ordered In₀.₂₅Al₀.₇₅P (P4̄3m, no. 215), Mn-for-In substitution, ordered phase of the alloy by HSE06 hybrid DFT -> nearest-neighbour distance dNN of Mn (neighbour: P), charge +1 2.40 Å, displacement of Mn from the lattice site in charge state +1 0.02 Å, nearest-neighbour distance dNN of Mn (neighbour: P), charge 0 2.42 Å, displacement of Mn from the lattice site in charge state 0 0.00 Å, nearest-neighbour distance dNN of Mn (neighbour: P), charge -1 2.45 Å, displacement of Mn from the lattice site in charge state -1 0.00 Å
a-In–Ga–Zn–O with cation ratio In:Ga:Zn = 3:2:1, O atom (neighbours Ga at 1.85 Å (which has 4 O), In at 2.05 Å (5 O), In at 2.12 Å (6 O)), quenched, defect-free, sample ID 4, 1 eV broadening applied, energy calibrant: measured ZnO peak by r2SCAN with half a core hole (remark: such values missed their lab check; a learned potential made the glass) -> O K-edge onset energy (σ = 0.25 Mb) 531.89 eV, O K-edge XAS centroid (528–548 eV) 538.91 eV, 1st peak energy in O K-XANES (of 3 peaks) 533.8 eV, O K-edge NEXAFS peak energy (2nd peak out of 3) 535.7 eV, O K-edge XAS peak energy E_peak (3rd of 3) 539.6 eV
a-In–Ga–Zn–O with cation ratio In:Ga:Zn = 10:1:1, O atom (bonded to 4 In; 2.48 Å from the defect) at an O vacancy (charge 0; the missing O was bonded to 4 In; nearest metals In at 1.4 Å, In at 2.1 Å, In at 2.2 Å, In at 2.5 Å and In at 3.8 Å) by r2SCAN meta-GGA (remark: such values missed their lab check; a learned potential made the glass; it may ionize in a larger cell) -> nuclear quadrupole coupling constant C_Q of ¹⁷O -1.82 MHz, quadrupole asymmetry parameter η 0.77
amorphous In-Zn oxide (In:Zn = 5:1), O atom (of a hydroxyl; neighbours Zn at 2.04 Å (which has 4 O), In at 2.20 Å (6 O), Zn at 2.25 Å (4 O); H at 0.965 Å; 0.97 Å from the defect) at interstitial H (charge +1; as a hydroxyl; nearest metals Zn at 2.6 Å, In at 2.7 Å, Zn at 2.8 Å, In at 2.9 Å and In at 3.2 Å), 1 eV broadening, energy scale calibrated to ZnO's measured peak by r2SCAN with a full core hole (remark: not checked against measurements; a learned potential made the glass) -> O K-edge XAS peak cross-section (1st of 2 peaks) 1.53 Mb, σ_peak (O K-edge, 2nd of 2 peaks) 0.46 Mb
4H-SiC, defect pair of a S-for-C substitution and an interstitial O atom, 4H polytype, charge +1, spin 1/2, on the quasi-cubic site of C, about C1 symmetry, nucleus: O with 3 Si at 1.67 to 1.78 Å, part of the defect, 2.1 Å from the atom with the most spin by HSE06 hybrid DFT (remark: this charge is never the stable one) -> ¹⁷O HFC principal value Aii (lowest in magnitude) -68.6 MHz, intermediate-magnitude principal value of the ¹⁷O hyperfine tensor -69.0 MHz, ¹⁷O principal hyperfine coupling constant (largest in magnitude) -129 MHz, core correction A1c to the ¹⁷O Fermi-contact hyperfine coupling 15.1 MHz
Ge(111), with one H on each top Ge atom, after adsorbing 9.6 H per nm², removal of one surface atom as GeH4(g), 1.25 nm² cell by RPBE//r2SCAN+rVV10 (remark: not checked against measurements; a rebuilt layer, which a real surface needn't reach; an upper bound) -> removal energy at the easiest site found, with any ligands taken from the surface 0.63 eV
reaction chd* → cyclo[CH2CHCHCHCHCH]* + H* on Mo/Si-terminated tetragonal MoSi2(110), chd: 1,3-cyclohexadiene by r2SCAN+rVV10//rev-vdW-DF2 (remark: not checked against measurements) -> reaction energy at infinite separation of the adsorbed species 0.45 eV
amorphous In-Zn oxide (In:Zn = 2:1), O atom (bonded to 3 In and 2 Zn; to 2 In and 2 Zn without the defect; 3.44 Å from the defect) at interstitial H (charge -1; as a hydroxyl; nearest metals Zn at 2.5 Å, Zn at 2.6 Å, In at 2.7 Å, In at 2.8 Å and In at 2.9 Å) by LAK on r2SCAN geometries (remark: such values missed their lab check; a learned potential made the glass; metals trap two of the electrons, and in HSE06 such forms are almost never as stable as charge +1; includes a lasting rearrangement of the glass) -> nuclear quadrupole coupling constant C_Q of ¹⁷O -1.98 MHz
TaTiN₂ (I4₁/amd, no. 141), O bound to the Ta vacancy, O with 1 Ti, 2 Ta, 3 N neighbours, one Ti relocated from its own site to a site of Ta by RPBE on rescaled r2SCAN geometries (remark: not checked against measurements; the real crystal is probably full of vacancies, unlike this ideal one; the lone vacancy reconstructs, with one Ti atom moved from its own site to a site of Ta) -> Eb of interstitial O to the vacancy (no ZPE, Eb > 0 for attraction) 0.94 eV, O–vacancy binding energy (relative to interstitial O, positive for attraction, with r2SCAN ZPE correction) 0.95 eV
single Al adatom at a B-type step on Al(111) with 50% W in the edge row, at every other site by r2SCAN+rVV10 (remark: this method missed its lab check on metal adatoms; the added element's arrangement is assumed) -> E_ads at the step foot (vs. free atom, negative = bound) -4.030 eV
Ti₃AlC(001)/m-HfO₂(001)/Ti₃AlC(001) stack, O atom (bonded to 3 Hf at 2.01 to 2.22 Å; 2.9 Å from the defect's centre; 4.8 Å into the monoclinic HfO2(001) from the electrode's outer plane) at Cl on O's site (2.2 Å into the monoclinic HfO2(001) from the electrode's outer plane) in a stack by LAK ΔSCF on r2SCAN geometries (remark: atoms' shifts narrowly missed their lab check; one small model of the interface; the stack's own moments are left out; the oxide's binding energies are probably too high) -> O 1s XPS peak position in binding energy (EF = 0, calibrated to one measured peak) 531.43 eV
protonolysis reaction In(CH₃)F₂(g) + HF(g) → InF₃(g) + CH₄(g) by transition-state theory with Eckart tunneling on PW6B95-D3(BJ)//ωB97X-D3(BJ) (remark: the same calculation in ωB97M-V missed its lab check on rates) -> common logarithm of the high-pressure limiting rate coefficient in cm³ molecule⁻¹ s⁻¹ at 100 °C -21.9, common logarithm of the high-pressure limiting rate coefficient in cm³ molecule⁻¹ s⁻¹ at 200 °C -20.1, common logarithm of the high-pressure limiting rate coefficient in cm³ molecule⁻¹ s⁻¹ at 300 °C -18.9, common logarithm of the high-pressure limiting rate coefficient in cm³ molecule⁻¹ s⁻¹ at 400 °C -18.0
TiBr₄ on Al-terminated γ-TiAl(110) with 8.8 H nm⁻² preadsorbed, surface cell area 1.37 nm² by rev-vdW-DF2 -> total net Bader charge summed over the adsorbate atoms -1.58 e, work-function difference between the surface with and without the adsorbate 0.77 eV, top harmonic vibrational frequency of the adsorbed species 242 cm⁻¹
bare Ir(111) surface, C atom (in CH2O; bonded to 2 H and O, and to Ir of the surface) of the adsorbed product of the step OMe* → H2C=O* + H* (earlier: OMe is adsorbed alone), coverage = 0.98/nm2 by r2SCAN ΔSCF on r2SCAN+rVV10 geometries (remark: the product may have lower forms) -> C 1s core-level binding energy (CLBE, Fermi-level reference, aligned to one measured peak) 284.32 eV
near-interfacial Si-site C in the SiO₂/4H-SiC(112̄0) system, layer: amorphous SiO₂, distance from interface 2: 2.0 Å, bonded atoms: 1 C + 3 O by HSE06 hybrid DFT (remark: one site in one model; this method missed its lab check) -> C1̄3 isotropic hyperfine constant (A_iso) on the maximum-spin atom, charge state +1 94.2 MHz
ZrO₂ (polar orthorhombic Pca2₁) doped with Zn on 3.12% of the cation sublattice and charge-balanced by vacancies on 1.56% of O sites, (001) film, -2% biaxial strain, Zr₃₁ZnO₆₃ SQS cell, homogeneous polarization switching via Pbcm with O crossing the cation planes by DFT-LDA (remark: not checked against measurements) -> energy of the switched state relative to the initial state, with the dopant sites unchanged 0.0 meV per formula unit, Psp (half the switching charge along c) 65.1 μC/cm²
WO₃ (P2₁/c, no. 14), Se-for-O substitution, Wyckoff 4e, CN = 2 (W), ⟨d⟩ = 1.97 Å, best-case growth for incorporation, μ − μ(element) = 0 eV for Se and -2.3 eV for O by r2SCAN with HSE06 band edges (remark: a lower state may be missing; not checked against measurements) -> formation energy (charge +4, Fermi level at VBM) -7.30 eV, formation energy (charge +1, Fermi level at VBM) -0.24 eV, formation energy (charge 0, Fermi level at VBM) 2.12 eV
V_Si near the HfSiO₄/Si(001) interface, in Si, 4.6 Å from interface 1 (upper Si(001) face in contact with HfSiO₄), site coordinated by 4 Si by HISS (remark: one site in one model; one charge is only metastable; a nearby site is lower; a lower state of another sort isn't counted; not converged with the cell's size; the same calculation in HSE06 missed its lab check) -> defect level (+2/+1) above EV of silicon -0.07 eV
F/Si(100)-(2×1) (1 ML, one F per dimer atom), surface Si atom (bonded to F and 2 Si, and to C of the adsorbate; 1.3 Å below the adsorbate-free surface's top heavy atom) beside reacted hexafluoroacetylacetone (enol) (inserted into a surface Si-Si bond), coverage = 0.85/nm2 by PBEsol ΔSCF on r2SCAN+rVV10 geometries (remark: its lab check passed, but had no case like this; other products may be lower) -> EB(Si 2p3/2) (adsorbate-free surface E_vac = 0, calibrated to one experimental line) 107.03 eV, Si 2p3/2 relative binding energy (substrate line set to zero) 1.40 eV
a-In–Ga–Zn–O with cation ratio In:Ga:Zn = 1:4:1, Ga atom (bonded to 4 O at 1.84 to 1.92 Å), sample 5, generated by quenching, no defect introduced by HSE06 on r2SCAN geometries (remark: such values missed their lab check; a learned potential made the glass) -> ⁷¹Ga quadrupole coupling C_Q (eQV_zz/h) 23.8 MHz
the aqueous reaction H2O2 + GeH(GeH3)(SiH3)2 → H2O + Ge(OH)(GeH3)(SiH3)2, undissociated molecules at 1 mol/L in pure water, no explicit solvent by r2SCAN-D4/SMD//B3LYP-D4 (remark: checked against only a few measurements) -> Gibbs free energy of reaction at 25 °C -340.7 kJ mol⁻¹
ZrSi₂ (Cmcm, no. 63), vacancy-assisted Ir migration, substitutional on the Zr site, bound to V_Zr, lattice parameters c < a < b by optB86b-vdW on r2SCAN geometries (remark: not checked against measurements) -> solute–vacancy binding energy (positive = attractive) 0.09 eV
saddle point for cleavage of the W-O bond of the WO₂(OH)-OWO₂OH model cluster of WO₃ by H2O, in aqueous solution, 1 further explicit water, in pure water, hydrolysis; at this point: W-O breaks by B3LYP-D4/C-PCM -> length of the W–O bond to the leaving group 2.684 Å, absolute value of the imaginary frequency 67 cm⁻¹
amorphous In₂O₃ (a-In₂O₃), H atom (neighbours In at 1.88 Å (which has 4 O), In at 1.93 Å (5 O); nearest O at 2.67 and 2.71 Å) at an O vacancy holding one H (charge +1; as H on metal; the missing O was bonded to 4 In; nearest metals In at 1.9 Å, In at 2.2 Å, In at 2.2 Å, In at 2.7 Å and In at 3.4 Å) by LAK on r2SCAN geometries (remark: such values missed their lab check, which had only other elements; a learned potential made the glass) -> nuclear quadrupole coupling constant C_Q of ²H 0.057 MHz, quadrupole asymmetry parameter η 0.28